{"formula": "Sn₃Pb₅O₈ (tin lead oxide)", "sg": "I4mm, tetragonal", "xc": "rSCAN", "remark": "doubtful", "strong-absorption onset (α = 10 μm⁻¹) [eV]": 2.981}
{"formula": "NaLiSnTeO₆", "sg": "R3, rhombohedral", "xc": "r²SCAN", "strong-absorption onset (α = 10 μm⁻¹) [eV]": 4.505, "589 nm reflectivity [%]": 8.907, "n(589 nm)": 1.851, "absorption index k at 589 nm": 0.000, "n(193 nm)": 1.941, "absorption index k at 193 nm": 0.265}
{"formula": "Cd2Pb3S3Se2", "sg": "R-3m", "xc": "GGA-PBEsol", "strong-absorption onset (α = 10 μm⁻¹) [eV]": 1.617, "589 nm reflectivity [%]": 48.71, "n(589 nm)": 5.005, "absorption index k at 589 nm": 1.724, "n(193 nm)": 1.148, "absorption index k at 193 nm": 1.618}
{"formula": "GeH₄", "sg": "P2₁2₁2₁, orthorhombic", "xc": "GW (G0W0@HSE06)", "strong-absorption onset (α = 10 μm⁻¹) [eV]": 9.782, "589 nm reflectivity [%]": 4.219, "n(589 nm)": 1.517, "absorption index k at 589 nm": 0.000, "n(193 nm)": 1.658, "absorption index k at 193 nm": 0.000}
{"formula": "LuCuO3", "sg": "Pbcm", "case": "+1.5% shear strain between [010] and [001]", "xc": "r²SCAN", "strong-absorption onset (α = 10 μm⁻¹) [eV]": 1.542, "589 nm reflectivity [%]": 36.61, "n(589 nm)": 2.706, "absorption index k at 589 nm": 1.828, "n(193 nm)": 1.949, "absorption index k at 193 nm": 0.454}
{"formula": "Ba₃In₂O₆ (barium indium oxide)", "sg": "I4/mmm, tetragonal", "case": "(001) biaxial strain, ε = -2.4%", "xc": "r²SCAN", "strong-absorption onset (α = 10 μm⁻¹) [eV]": 4.234, "absorption index k at 589 nm": 0.004, "n(193 nm)": 2.414, "absorption index k at 193 nm": 0.719}
{"formula": "SrBiO3", "sg": "P21/c", "case": "-1.5% biaxial strain in the (010) plane", "xc": "HSE", "strong-absorption onset (α = 10 μm⁻¹) [eV]": 2.049, "589 nm reflectivity [%]": 37.48, "n(589 nm)": 3.973, "absorption index k at 589 nm": 0.830, "n(193 nm)": 2.254, "absorption index k at 193 nm": 0.701}
{"formula": "CsK₂TlCl₄ (cesium potassium thallium chloride)", "sg": "P2/m, monoclinic", "case": "(010) biaxial strain, ε = +0.5%", "xc": "HSE", "strong-absorption onset (α = 10 μm⁻¹) [eV]": 5.320, "589 nm reflectivity [%]": 6.768, "n(589 nm)": 1.703, "absorption index k at 589 nm": 0.000, "n(193 nm)": 2.025, "absorption index k at 193 nm": 0.870}